Computed values

We ran LDA on WSSe (P-6m2, hexagonal) (ordering with P-6m2 symmetry, 0% of pairs unlike) (remark: doubtful: it includes the strain energy of another functional's geometry) and found that its ΔE vs. P3m1 order is 1.994 meV per atom. We ran rev-vdW-DF2 on Ti3VC2P2 (P-3m1, trigonal) (remark: doubtful: it includes the strain energy of another functional's geometry) and found that its ΔE vs. P3m1 order is -0.286 meV per atom. We ran LDA on Hf3TiC2S2 (P-3m1) (P-3m1 order with 20% unlike pairs) (remark: doubtful: it includes the strain energy of another functional's geometry) and found that its ΔE vs. P3m1 order is -0.050 meV per atom. When ordered Ta0.375Nb0.625N (P-6m2, hexagonal) (ordering with P-6m2 symmetry, 6% of pairs unlike) is calculated with MACE-MPA-0 (machine-learned potential), the ΔE vs. P3m1 order is 0.052 meV per atom. We ran r²SCAN+SOC on ordered Zr0.75Ti0.25Sb (P-6m2, hexagonal) (ordering with P-6m2 symmetry, 50% of pairs unlike) (remark: doubtful: it includes the strain energy of another functional's geometry) and found that its ΔE vs. P3m1 order is -0.016 meV per atom. When Hf3TaAl2C2 (P-3m1, trigonal) (ordering with P-3m1 symmetry, 17% of pairs unlike) is calculated with LDA (remark: doubtful: it includes the strain energy of another functional's geometry), the ΔE vs. P3m1 order is 0.219 meV per atom. We ran HSE06 on HfAlNbN3 (P-3m1, trigonal) (ordering with P-3m1 symmetry, 0% of pairs unlike) (remark: doubtful: it includes the strain energy of another functional's geometry) and found that its ΔE vs. P3m1 order is -0.238 meV per atom. We ran WC on ordered Hf1.5Ti0.5BiAs (P-3m1, trigonal) (ordering with P-3m1 symmetry, 0% of pairs unlike) (remark: doubtful: it includes the strain energy of another functional's geometry) and found that its ΔE vs. P3m1 order is 4.278 meV per atom.